{"compound": "amorphous SiO2 network", "system": "reaction Si-O + NH3 → Si-NH2 + H-O of one molecule with one Si-O bond, TS, one representative site with initial d(Si–O) = 1.63 Å and ∠Si–O–Si = 125°, attacked Si neighbors 4 O, leaving O neighbors 2 Si", "method": "r2SCAN+rVV10", "remark": "a learned potential made the glass", "leaving-group distance d(Si–O_lg) at the attacked Si [Å]": 2.27, "distance from the molecule-derived N to the attacked Si site [Å]": 1.77, "internuclear distance r from the transferred H to the N of the attacking molecule [Å]": 1.80, "distance between the leaving-group oxygen and the transferring hydrogen [Å]": 0.99}
{"compound": "amorphous Zn2SiO4", "system": "reaction Si-O + HF → Si-F + H-O of one molecule with one Si-O bond, at one 1.64 Å bond picked for a low transition state, with the attacked Si bonded to 4 O, and the leaving O to 1 Si and 2 Zn at angles of 108° and 125° to the bond, at the transition state", "method": "r2SCAN+rVV10", "remark": "a learned potential made the glass; other bonds change too; a higher saddle may lie on the way", "leaving-group distance d(Si–O_lg) at the attacked Si [Å]": 1.74, "distance from the molecule-derived F to the attacked Si site [Å]": 1.99, "internuclear distance r from the transferred H to the F of the attacking molecule [Å]": 1.97, "distance between the leaving-group oxygen and the transferring hydrogen [Å]": 0.98}
{"compound": "OSG network (SiCOH) of composition Si32C16O48H32 whose bridging units are 25% CH2", "system": "reaction Si-O + NH3 → Si-NH2 + H-O of one molecule with one Si-O bond, at one 1.62 Å bond picked for a low product, with the attacked Si bonded to 4 O, and the leaving O to 2 Si at an angle of 131° to the bond, in the product", "method": "r2SCAN+rVV10", "remark": "the glass is a bond-switching model", "leaving-group distance d(Si–O_lg) at the attacked Si [Å]": 3.13, "distance from the molecule-derived N to the attacked Si site [Å]": 1.69, "internuclear distance r from the transferred H to the N of the attacking molecule [Å]": 4.95, "distance between the leaving-group oxygen and the transferring hydrogen [Å]": 0.97}
{"compound": "amorphous Na2Si2O5 network", "system": "reaction Si-O + H2O → Si-OH + H-O of one molecule with one Si-O bond, at one 1.63 Å bond picked as typical, with the attacked Si bonded to 4 O, and the leaving O to 2 Si and 1 Na at angles of 117° and 122° to the bond, in the product", "method": "r2SCAN+rVV10", "remark": "a learned potential made the glass; other bonds change too", "leaving-group distance d(Si–O_lg) at the attacked Si [Å]": 3.59, "distance from the molecule-derived O to the attacked Si site [Å]": 1.78, "internuclear distance r from the transferred H to the O of the attacking molecule [Å]": 3.22, "distance between the leaving-group oxygen and the transferring hydrogen [Å]": 1.04}
{"compound": "BPSG with an atomic ratio B:P:Si = 3:2:14 (modeled as Si28B6P4O75)", "system": "reaction Si-O + HF → Si-F + H-O of one molecule with one Si-O bond, at one 1.61 Å bond picked for a low product, with the attacked Si bonded to 4 O, and the leaving O to 1 B and 1 Si at an angle of 130° to the bond, in the product", "method": "r2SCAN+rVV10", "remark": "the glass is a bond-switching model", "leaving-group distance d(Si–O_lg) at the attacked Si [Å]": 5.20, "distance from the molecule-derived F to the attacked Si site [Å]": 1.58, "internuclear distance r from the transferred H to the F of the attacking molecule [Å]": 4.38, "distance between the leaving-group oxygen and the transferring hydrogen [Å]": 0.97}
{"compound": "SiOCN glass (H atomic fraction 11%, model stoichiometry Si40O40N18C10H14)", "system": "reaction Si-O + H2 → Si-H + H-O of one molecule with one Si-O bond, product, one typical site with d(Si–O) = 1.63 Å and ∠Si–O–Si = 160° before reaction, attacked Si bound to 3 O + 1 C, leaving O to 2 Si", "method": "r2SCAN+rVV10", "remark": "the glass is a bond-switching model", "leaving-group distance d(Si–O_lg) at the attacked Si [Å]": 2.28, "distance of the molecule's attacking hydrogen atom from the attacked silicon atom [Å]": 1.47, "H–H separation between the attacking and transferring atoms of the molecule [Å]": 3.09, "distance between the leaving-group oxygen and the transferring hydrogen [Å]": 0.97}
{"compound": "amorphous organosilicate dielectric (SiCOH) containing one -CH3 group per silicon atom (simulated as Si22C22O33H66)", "system": "reaction Si-O + NH3 → Si-NH2 + H-O of one molecule with one Si-O bond, product, one typical site with d(Si–O) = 1.62 Å and ∠Si–O–Si = 150° before reaction, attacked Si bound to 3 O + 1 C, leaving O to 2 Si", "method": "r2SCAN+rVV10", "remark": "the glass is a bond-switching model", "leaving-group distance d(Si–O_lg) at the attacked Si [Å]": 3.20, "distance from the molecule-derived N to the attacked Si site [Å]": 1.71, "internuclear distance r from the transferred H to the N of the attacking molecule [Å]": 3.54, "distance between the leaving-group oxygen and the transferring hydrogen [Å]": 0.97}
{"compound": "amorphous silicon oxycarbide with 9% C and no H (modelled as Si42C10O64)", "system": "reaction Si-O + H2O → Si-OH + H-O of one molecule with one Si-O bond, at one 1.63 Å bond picked as typical, with the attacked Si bonded to 3 O and 1 C, and the leaving O to 2 Si at an angle of 139° to the bond, with the molecule beside it, before it reacts", "method": "r2SCAN+rVV10", "remark": "the glass is a bond-switching model; other bonds change too", "leaving-group distance d(Si–O_lg) at the attacked Si [Å]": 1.66, "distance from the molecule-derived O to the attacked Si site [Å]": 3.64, "internuclear distance r from the transferred H to the O of the attacking molecule [Å]": 0.98, "distance between the leaving-group oxygen and the transferring hydrogen [Å]": 1.74}
{"compound": "amorphous La2Si2O7 network", "system": "reaction Si-O + H2O → Si-OH + H-O of one molecule with one Si-O bond, at one 1.59 Å bond picked for a low transition state, with the attacked Si bonded to 4 O, and the leaving O to 1 Si and 2 La at angles of 105° and 141° to the bond, with the molecule beside it, before it reacts", "method": "r2SCAN+rVV10", "remark": "a learned potential made the glass; other bonds change too", "leaving-group distance d(Si–O_lg) at the attacked Si [Å]": 1.59, "distance from the molecule-derived O to the attacked Si site [Å]": 2.93, "internuclear distance r from the transferred H to the O of the attacking molecule [Å]": 1.11, "distance between the leaving-group oxygen and the transferring hydrogen [Å]": 3.98}
{"compound": "low-k organosilicate glass (SiCOH) with a 2:3 CH3:Si ratio (Si27C18O45H54 supercell)", "system": "reaction Si-O + H2S → Si-SH + H-O of one molecule with one Si-O bond, one 1.63 Å bond screened for a low transition-state energy, first shell of attacked Si: 3 O and 1 C, of leaving O: 2 Si at 140° from the bond, results at the TS geometry", "method": "r2SCAN+rVV10", "remark": "the glass is a bond-switching model", "leaving-group distance d(Si–O_lg) at the attacked Si [Å]": 2.04, "distance from the molecule-derived S to the attacked Si site [Å]": 2.32, "internuclear distance r from the transferred H to the S of the attacking molecule [Å]": 2.20, "distance between the leaving-group oxygen and the transferring hydrogen [Å]": 0.98}
{"compound": "amorphous MgSiO3", "system": "reaction Si-O + HF → Si-F + H-O of one molecule with one Si-O bond, at one 1.62 Å bond picked as typical, with the attacked Si bonded to 4 O, and the leaving O to 1 Si and 2 Mg at angles of 98° and 130° to the bond, at the transition state", "method": "r2SCAN+rVV10", "remark": "a learned potential made the glass; other bonds change too; the highest of 2 saddles", "leaving-group distance d(Si–O_lg) at the attacked Si [Å]": 1.87, "distance from the molecule-derived F to the attacked Si site [Å]": 1.78, "internuclear distance r from the transferred H to the F of the attacking molecule [Å]": 1.84, "distance between the leaving-group oxygen and the transferring hydrogen [Å]": 0.98}
{"compound": "a-SiO2 (1 OH per 6 Si, Si36O75H6 supercell)", "system": "reaction Si-O + HF → Si-F + H-O of one molecule with one Si-O bond, pre-reaction complex at one 1.61 Å bond chosen for a low-energy transition state, attacked Si bonded to 4 O, leaving O bonded to 2 Si, Si–O–Si angle 130°", "method": "r2SCAN+rVV10", "remark": "the glass is a bond-switching model", "leaving-group distance d(Si–O_lg) at the attacked Si [Å]": 1.61, "distance from the molecule-derived F to the attacked Si site [Å]": 3.65, "internuclear distance r from the transferred H to the F of the attacking molecule [Å]": 0.95, "distance between the leaving-group oxygen and the transferring hydrogen [Å]": 3.24}
{"compound": "amorphous Hf2Si2O5N2 network", "system": "reaction Si-O + HF → Si-F + H-O of one molecule with one Si-O bond, product, one typical site with d(Si–O) = 1.63 Å and ∠Si–O–Si = 132° before reaction, attacked Si bound to 1 O + 3 N, leaving O to 2 Si", "method": "r2SCAN+rVV10", "remark": "a learned potential made the glass; the molecule splits at another bond first; the attacked bond doesn't fully break", "leaving-group distance d(Si–O_lg) at the attacked Si [Å]": 1.80, "distance from the molecule-derived F to the attacked Si site [Å]": 1.67, "internuclear distance r from the transferred H to the F of the attacking molecule [Å]": 3.11, "distance between the leaving-group oxygen and the transferring hydrogen [Å]": 1.02}
{"compound": "amorphous Al2SiO5", "system": "reaction Si-O + HF → Si-F + H-O of one molecule with one Si-O bond, at one 1.72 Å bond picked for a low transition state, with the attacked Si bonded to 5 O, and the leaving O to 1 Si and 2 Al at angles of 98° and 132° to the bond, in the product", "method": "r2SCAN+rVV10", "remark": "a learned potential made the glass; the molecule splits at another bond first", "leaving-group distance d(Si–O_lg) at the attacked Si [Å]": 2.60, "distance from the molecule-derived F to the attacked Si site [Å]": 1.64, "internuclear distance r from the transferred H to the F of the attacking molecule [Å]": 2.02, "distance between the leaving-group oxygen and the transferring hydrogen [Å]": 1.00}
{"compound": "amorphous CaMgSi2O6", "system": "reaction Si-O + H2O → Si-OH + H-O of one molecule with one Si-O bond, at one 1.61 Å bond picked for a low transition state, with the attacked Si bonded to 4 O, and the leaving O to 1 Si and 3 Ca at angles of 94°, 105° and 136° to the bond, with the molecule beside it, before it reacts", "method": "r2SCAN+rVV10", "remark": "a learned potential made the glass; other bonds change too", "leaving-group distance d(Si–O_lg) at the attacked Si [Å]": 1.61, "distance from the molecule-derived O to the attacked Si site [Å]": 3.31, "internuclear distance r from the transferred H to the O of the attacking molecule [Å]": 1.06, "distance between the leaving-group oxygen and the transferring hydrogen [Å]": 1.36}
{"compound": "OSG network (SiCOH) of composition Si30C10O55H30 with a third as many CH3 groups as silicon atoms", "system": "reaction Si-O + HF → Si-F + H-O of one molecule with one Si-O bond, in the product state after cleavage of one typical Si–O bond (length 1.6 Å, Si–O–Si angle 164°, Si center bound to 4 O, departing O to 2 Si)", "method": "r2SCAN+rVV10", "remark": "the glass is a bond-switching model", "leaving-group distance d(Si–O_lg) at the attacked Si [Å]": 3.27, "distance from the molecule-derived F to the attacked Si site [Å]": 1.58, "internuclear distance r from the transferred H to the F of the attacking molecule [Å]": 2.89, "distance between the leaving-group oxygen and the transferring hydrogen [Å]": 0.97}
{"compound": "fluorosilicate glass (SiOF) with 7% F (modelled as Si36F8O68)", "system": "reaction Si-O + HF → Si-F + H-O of one molecule with one Si-O bond, at one 1.63 Å bond picked for a low product, with the attacked Si bonded to 4 O, and the leaving O to 2 Si at an angle of 123° to the bond, in the product", "method": "r2SCAN+rVV10", "remark": "the glass is a bond-switching model", "leaving-group distance d(Si–O_lg) at the attacked Si [Å]": 3.27, "distance from the molecule-derived F to the attacked Si site [Å]": 1.58, "internuclear distance r from the transferred H to the F of the attacking molecule [Å]": 3.14, "distance between the leaving-group oxygen and the transferring hydrogen [Å]": 0.97}
{"compound": "Si32P4O74 model of phosphosilicate glass with one phosphorus atom per eight silicon atoms", "system": "reaction Si-O + H2 → Si-H + H-O of one molecule with one Si-O bond, in the product state after cleavage of one typical Si–O bond (length 1.63 Å, Si–O–Si angle 130°, Si center bound to 4 O, departing O to 2 Si)", "method": "r2SCAN+rVV10", "remark": "the glass is a bond-switching model", "leaving-group distance d(Si–O_lg) at the attacked Si [Å]": 3.34, "distance of the molecule's attacking hydrogen atom from the attacked silicon atom [Å]": 1.45, "H–H separation between the attacking and transferring atoms of the molecule [Å]": 2.41, "distance between the leaving-group oxygen and the transferring hydrogen [Å]": 0.96}
{"compound": "amorphous SiO_x (x = 1.5) in a supercell of composition Si44O66", "system": "reaction Si-O + H2O → Si-OH + H-O of one molecule with one Si-O bond, in the product state after cleavage of one typical Si–O bond (length 1.64 Å, Si–O–Si angle 124°, Si center bound to 4 O, departing O to 2 Si)", "method": "r2SCAN+rVV10", "remark": "the glass is a bond-switching model", "leaving-group distance d(Si–O_lg) at the attacked Si [Å]": 3.89, "distance from the molecule-derived O to the attacked Si site [Å]": 1.62, "internuclear distance r from the transferred H to the O of the attacking molecule [Å]": 2.45, "distance between the leaving-group oxygen and the transferring hydrogen [Å]": 0.97}
{"compound": "BSG dielectric containing four boron atoms per 15 silicon atoms (represented by Si30B8O72)", "system": "reaction Si-O + HF → Si-F + H-O of one molecule with one Si-O bond, pre-reaction complex at one 1.63 Å bond chosen for a low-energy transition state, attacked Si bonded to 4 O, leaving O bonded to 2 Si, Si–O–Si angle 133°", "method": "r2SCAN+rVV10", "remark": "the glass is a bond-switching model", "leaving-group distance d(Si–O_lg) at the attacked Si [Å]": 1.63, "distance from the molecule-derived F to the attacked Si site [Å]": 3.16, "internuclear distance r from the transferred H to the F of the attacking molecule [Å]": 0.95, "distance between the leaving-group oxygen and the transferring hydrogen [Å]": 3.03}